Computed values

Within DFT-r2SCAN, Sr4CdSnP2As2 in #6 (remark: without LO-TO splitting) is found to have a highest Γ-point phonon frequency of 329 1/cm.
La2InNiB2N2 in P-4m2 was studied in DFT-PBEsol (remark: without LO-TO splitting), where its highest Γ-point phonon frequency equals 1056 1/cm.
Within CHGNet 0.3.0+D3(BJ) (machine-learned potential), Rb4HClBr2 in #10 (uniaxially strained by -1% along [001]) (remark: without LO-TO splitting) is found to have a highest Γ-point phonon frequency of 524 1/cm.
B2 TiCu in #221 was studied in DFT-r2SCAN (remark: without LO-TO splitting), where its highest Γ-point phonon frequency equals 208 1/cm.
In2Te5 in I4/m was studied in PET-OMAD-S (machine-learned potential) (remark: without LO-TO splitting), where its highest Γ-point phonon frequency equals 188 1/cm.
CaMgSe2 in #166 was studied in DFT-PBEsol (remark: without LO-TO splitting), where its highest Γ-point phonon frequency equals 285 1/cm.
Within SOGGA, MoAl4 in #87 (remark: without LO-TO splitting) is found to have a highest Γ-point phonon frequency of 383 1/cm.
Within DFT-PBEsol, TlCdRhBr6 in #149 (with the lattice vectors of TlCdRhCl6) (remark: without LO-TO splitting) is found to have a highest Γ-point phonon frequency of 264 1/cm.
MgZn2SeTe2 in #156 (uniaxially strained by +2.4% along [0001]) was studied in DFT-PBEsol (remark: without LO-TO splitting), where its highest Γ-point phonon frequency equals 300 1/cm.
CaZn3S2Se2 in #160 was studied in DFT-PBEsol (remark: without LO-TO splitting), where its highest Γ-point phonon frequency equals 331 1/cm.
AlB2PAs2 in #44 (pressurized to 10 GPa) was studied in DFT-r2SCAN (remark: without LO-TO splitting), where its highest Γ-point phonon frequency equals 773 1/cm.
Within DFT-HSE06, Sr2MgSb2 in Cmc21 (-2.4% uniaxial strain along [001]) (remark: without LO-TO splitting) is found to have a highest Γ-point phonon frequency of 252 1/cm.
TiCr3Al2 in #123 was studied in DFT-r2SCAN (remark: doubtful; without LO-TO splitting), where its highest Γ-point phonon frequency equals 322 1/cm.
Within PET-OMAD-S (machine-learned potential), Hg2Zn2Se3Te in #8 (with the lattice vectors of Cd2Zn2Se3Te) (remark: without LO-TO splitting) is found to have a highest Γ-point phonon frequency of 214 1/cm.
Y2RuNi3 in #166 was studied in PET-OMat-S (machine-learned potential) (remark: without LO-TO splitting), where its highest Γ-point phonon frequency equals 252 1/cm.
Within DFT-PBEsol, AgNiSb2 in #164 (remark: without LO-TO splitting) is found to have a highest Γ-point phonon frequency of 197 1/cm.